| Crystal | Space group | Method | Result |
|---|---|---|---|
| CrMnCoGe | F-43m, cubic | r²SCAN | magnetic moment on the chromium atom -2.65 Bohr magnetons; magnetic moment on the manganese atom 3.47 Bohr magnetons; magnetic moment on the cobalt atom 1.36 Bohr magnetons; magnetic moment on the germanium atom 0.06 Bohr magnetons |
| CaSc2Te4 | Imma, orthorhombic | r2SCAN+rVV10 | Sc 3d PDOS per atom integrated over occupied states 1.7; Te 5s PDOS per atom integrated over occupied states 1.8; centroid of the occupied Te 5s PDOS (E_VBM = 0) -10.80 eV; Te 5p PDOS per atom integrated over occupied states 4.8; centroid of the occupied Te 5p PDOS (E_VBM = 0) -2.38 eV |
| La2Cu3InGa4 | P-4m2, tetragonal | r²SCAN | modulus of elasticity in shear 49.1 GPa; elastic modulus 124 GPa; Poisson's ratio ν 0.26; crystallographic density Dx 7.38 g/cm^3; bulk modulus (K) 87.5 GPa; universal elastic anisotropy (AU) 0.38 |
| LaCo5 | Imma | r²SCAN | La 5d PDOS per atom integrated over occupied states 2.6; normalized first moment of the occupied La 5d projected density of states about EF -2.91 eV; La 4f PDOS per atom integrated over occupied states 0.2; normalized first moment of the occupied La 4f projected density of states about EF -2.00 eV; Co 3d PDOS per atom integrated over occupied states 7.7; normalized first moment of the occupied Co 3d projected density of states about EF -2.66 eV |
| C15 SrAl2 | - | r²SCAN | real dielectric function ε1(633 nm) -7.8; ε2 at 633 nm 16 |
| Mn2CrVTe6 | R3, rhombohedral | r2SCAN+rVV10 | stiffness coefficient c15 -1.3 GPa |
| CuScS2 | P3m1, trigonal | r²SCAN | effective mass of electrons in the (001) plane 0.80 m₀; electron effective mass along [001] 1.0 m₀ |
| CuMnSn2Se5 | Cmc21, orthorhombic | r²SCAN | Mn quadrupolar coupling constant CQ (absolute value) 12.3 MHz; highest nuclear quadrupole resonance frequency of manganese 3.33 MHz |
| RbK3Cr2O8 | P-3m1, trigonal | r²SCAN | Rb 4p PDOS per atom integrated over occupied states 6.0; centroid of the occupied Rb 4p PDOS (E_VBM = 0) -8.47 eV; K 3p PDOS per atom integrated over occupied states 6.0; centroid of the occupied K 3p PDOS (E_VBM = 0) -11.49 eV; Cr 3d PDOS per atom integrated over occupied states 3.9; centroid of the occupied Cr 3d PDOS (E_VBM = 0) -3.24 eV |
| Y3AsP2 | P-3m1, trigonal | r²SCAN | perceptual lightness L* 66; a* 1; colour coordinate b* 0.00; C* (CIELAB color) 1 |
| HgTl2S | R3m, rhombohedral | r2SCAN+rVV10 | C_abs/V of a small sphere in water (400–700 nm) 8.9 μm²/μm³; C_abs/V of a small sphere in water (700–1350 nm) 0.70 μm²/μm³ |
| La3Ni3Si | C2/m, monoclinic | r²SCAN | mean atomic volume 22.0 Å³ per atom |